DFT results

We ran PBEsol ΔSCF on HSE06 geometries on a Ga atom (bonded to 4 N at 1.91 to 2.05 Å; 3.2 Å from the defect's centre; 4.3 Å into the GaN from the interface at the N face (000-1) of GaN) at a Ga vacancy (charge +3; 4.2 Å into the GaN from the interface at the N face (000-1) of GaN) in a stack of (0001) GaN capped with Al2O3 (remark: atoms' shifts narrowly missed their lab check; one small model of the interface; the glass has partly ordered; atoms move off their sites) and found that its Ga 2p chemical shift due to final-state effects, relative to the same atom in the defect-free system is -0.08 eV.